Computed values

Calculations on Lu6Ni2Ga (Immm) with r2SCAN yield a formation energy of -0.4 eV/atom.

Calculations on tetragonal Cu$_{4}$NiSe$_{4}$ (No. 121) with r2SCAN yield a formation energy of -0.2 eV/atom.

With r2SCAN, we obtain for tetragonal YTh$_{2}$Si$_{2}$ (No. 127) a formation energy of -0.7 eV/atom.

With r2SCAN+rVV10, we obtain for ZnSe a formation energy of -0.8 eV/atom. As measured, it has a formation enthalpy of -163 kJ/mol (298 K).

Calculations on monoclinic Sc$_{3}$IrC$_{4}$ (No. 12) with r2SCAN yield a formation energy of -0.6 eV/atom.

Calculations on Sc2CSb (P63/mmc) with r2SCAN+rVV10 yield a formation energy of -0.9 eV/atom.

Calculations on cubic Ti$_{2}$Rh$_{6}$B (No. 225) with r2SCAN yield a formation energy of -0.7 eV/atom.

Calculations on tetragonal Cu$_{5}$MgO$_{8}$ (No. 119) with r2SCAN+U yield a formation energy of -0.9 eV/atom.